Calculated properties

Crystal; Space group; Method; Result
NbPdBi; I4/mmm; r²SCAN; "interband imaginary permittivity ε″ at 0.5 eV 74; interband imaginary permittivity ε″ at 0.75 eV 35; interband imaginary permittivity ε″ at 1 eV 29; interband imaginary permittivity ε″ at 1.25 eV 23; interband imaginary permittivity ε″ at 1.5 eV 17; interband imaginary permittivity ε″ at 2 eV 15"
Nb6C5; P3112; r²SCAN; "modulus of rigidity (G) 170 GPa; modulus of elasticity in tension 415 GPa; Poisson's ratio 0.22; ρ_calc 7.62 g/cm^3; bulk modulus B 249 GPa; universal anisotropic index 0.11"
Ta3V2W3; Immm; r²SCAN; computed energy gap including spin-orbit interaction 0.00 eV
Ni3Zn2Al8; Cmmm; r²SCAN; "absorption cross section per unit volume of a small sphere in water from 400 to 700 nm 13 μm²/μm³; absorption cross section per unit volume of a small sphere in water from 700 to 1350 nm 6.5 μm²/μm³"